First-principles data

When GaAlWO<sub>6</sub> (P-42<sub>1</sub>m) is calculated with DFT (PBE), the ΔE<sub>f</sub> is -2.23 eV per atom.